DFT results

orthorhombic CuLaZr in Cmcm, orthorhombic, (001) surface plane, d$_{slab}$ = 4.9 Å by DFT-r2SCAN -> D(E) averaged from about 0.2 eV below to about 0.2 eV above E$_F$ 1.400 states/eV per atom
Fe6Ga2Al in C2/m, (100) surface, 3.9 Å film by DFT-HSE06 (remark: doubtful: the cells may differ in a second way, such as a distortion that only some of them made, so their differences needn't come from the stated change) -> D(E) averaged from about 0.2 eV below to about 0.2 eV above E$_F$ 0.291 states/eV per atom, spin polarization near the Fermi level -4.60 %
orthorhombic Nb$_2$O$_8$TiW in Cmmm, orthorhombic, (010) surface plane, d$_{slab}$ = 10.3 Å by DFT-HSE06 -> D(E) averaged from about 0.2 eV below to about 0.2 eV above E$_F$ 0.266 states/eV per atom
CoSn4 in Ccce by DFT-r2SCAN -> D(E) averaged from about 0.2 eV below to about 0.2 eV above E$_F$ 0.404 states/eV per atom
rhombohedral In$_5$S$_2$SeTe$_2$ in R-3m, rhombohedral, (11-20) surface plane, d$_{slab}$ = 8.3 Å by DFT-HSE06 -> D(E) averaged from about 0.2 eV below to about 0.2 eV above E$_F$ 0.307 states/eV per atom
YbFeGe in C2/m by DFT-PBEsol (remark: doubtful) -> D(E) averaged from about 0.2 eV below to about 0.2 eV above E$_F$ 1.782 states/eV per atom
trigonal Ir$_3$Sc$_2$Zn in P-3m1, trigonal by DFT-HSE06 -> D(E) averaged from about 0.2 eV below to about 0.2 eV above E$_F$ 0.259 states/eV per atom
monoclinic NiS$_4$V$_2$ in C2/m, monoclinic by DFT-r2SCAN -> D(E) averaged from about 0.2 eV below to about 0.2 eV above E$_F$ 0.661 states/eV per atom